Calculated properties

Formula & Space group & Theory & Remark & Magnetic moment [μB/atom] \\
\hline
cubic NaSbSe$_{2}$ & Fd$\bar{3}$m, cubic & r2SCAN & - & 0.0 \\
Ba3SrHf4O12 & Im-3m & r2SCAN & - & 0.0 \\
tetragonal Ga$_{2}$Te$_{3}$ & P4$_{2}$/mnm, tetragonal & r2SCAN+rVV10 & - & 0.0 \\
rhombohedral BFeNO$_{6}$Tl & R3, rhombohedral & r2SCAN+U+rVV10 & - & 0.0 \\
monoclinic ordered Ba$_{2.5}$Sr$_{0.5}$MgSi$_{2}$O$_{8}$ & P2/c, monoclinic & r2SCAN & - & 0.0 \\
cubic H$_{3}$NaO$_{4}$Si & P2$_{1}$3, cubic & r2SCAN+rVV10 & - & 0.0 \\
tetragonal GeLa$_{2}$Se & I4$_{1}$/amd, tetragonal & r2SCAN & - & 0.0 \\
monoclinic Ag$_{2}$PdRb$_{2}$Te$_{3}$ & P2$_{1}$/m, monoclinic & r2SCAN+rVV10 & - & 0.0 \\
orthorhombic AgAlCl$_{4}$ & Cmmm, orthorhombic & r2SCAN & - & 0.0 \\
CuZnSc2GaO6 & R3m & r2SCAN & - & 0.0 \\
tetragonal LiMgO$_{4}$V & I$\bar{4}$, tetragonal & PBE0 & - & 0.0 \\
Ni3TeO6-type Mn$_{2}$O$_{6}$SbSc & - & r2SCAN+U & - & 0.0 \\
trigonal Ge$_{20}$OsTe$_{2}$ & P$\bar{3}$m1, trigonal & r2SCAN+rVV10 & - & 0.0 \\
Cu15Sb4BS20 & I-4, no. 82 & r2SCAN & - & 0.0 \\
LiCu5Mg3Zn4Al4Se16 & P1 & r2SCAN & - & 0.0 \\
orthorhombic N$_{3}$TaZn$_{2}$ & Cmc2$_{1}$, orthorhombic & HSE06 & - & 0.0 \\
tetragonal Be$_{2}$C$_{3}$Si$_{2}$ & P$\bar{4}$m2, tetragonal & r2SCAN & - & 0.0 \\
SrTaO2N & P212121 & HSE06+D3 & - & 0.0 \\
tetragonal La$_{2}$O$_{2}$Zn & I4/mmm, tetragonal & r2SCAN & - & 0.0 \\
tetragonal F$_{8}$MnNi & P$\bar{4}$2$_{1}$m, tetragonal & r2SCAN+rVV10 & - & 0.0 \\
La2OS & R-3m & r2SCAN & - & 0.0 \\
β-Cd$_{3}$O$_{6}$Te & - & r2SCAN & - & 0.0 \\
monoclinic BiO$_{9}$Ta$_{3}$ & P2$_{1}$/m, monoclinic & HSE06 & - & 0.0 \\
TiNi8Zn3 & Pmma & r2SCAN & the magnetic order is undecided & 0.1 \\